Formula, Symmetry, Method, CIELAB lightness, a*, b*, C*_ab
NiMn5S8, "F-43m, #216", r2SCAN meta-GGA, 64, 0.00, -3, 3
LaY3Cu4, "P4/mmm, #123", r2SCAN meta-GGA, 71, 1, 7, 7
W2Ga2Al7, C2/m, r2SCAN meta-GGA, 76, -2, -1, 2
Ti2NiP2, "P6_3/mmc, #194", r2SCAN meta-GGA, 74, 3, -2, 4
Heusler YCu2In, -, r2SCAN meta-GGA, 78, -7, 7, 10
La2PdSn2, "C2/m, #12", r2SCAN meta-GGA, 73, -1, 2, 3
YbCdGe, "P-62m, #189", r2SCAN meta-GGA, 80, -2, 1, 2
Sc3BiAsO, "P2_1/m, #11", r2SCAN meta-GGA, 69, -1, -1, 1
NdIr4B4, P42/n, r2SCAN meta-GGA, 75, 0.00, 3, 3
KPdBrF2, "Cmcm, #63", r2SCAN meta-GGA, 79, -4, 9, 10
Sc2RuB6, "Pbam, #55", r2SCAN meta-GGA, 75, 3, -1, 3
Sc6BSe5, "C2/m, #12", r2SCAN meta-GGA, 59, 6, 3, 7
MoRh3Ga2, P4/mmm, r2SCAN meta-GGA, 80, 3, 0.00, 3
TiAlSi, "Cmcm, #63", r2SCAN meta-GGA, 76, 0.00, 0.00, 1
BaSrPd2As2, "P-3m1, #164", r2SCAN+rVV10, 68, 11, -6, 13
V8Fe, I4/mmm, r2SCAN meta-GGA, 80, 1, 3, 3